Computed values

## α-cristobalite SiO2(101) with 2.4 OSiMe3 and 2.4 OH per nm², band of the rock of CH3 bonded to Si (mixed with the bend of OH bonded to Si; antisymmetric Si-C stretch of CH3 bonded to Si; the highest in wavenumber of 3 such; 14 modes per cell), 1.6 nm² cell
r2SCAN+rVV10 results
remark: not checked against measurements; one of several forms of this termination
absolute IR intensity A per cell (E-field perpendicular to the surface): 300 km/mol

## Si(001)-2×1 without spectator adsorbates, band of the Si-Si stretch of Si bonded to two Si (mixed with the motion of the slab's own bonds; one mode per cell) at the reacting site after the step SiH2* → Si* + H2(g) (bridging the two atoms of one dimer (Si and Si)), cell covering 2.4 square nanometres
rev-vdW-DF2 results
remark: not checked against measurements; the product may have lower forms
absolute IR intensity A per cell (E-field perpendicular to the surface): 0.4 km/mol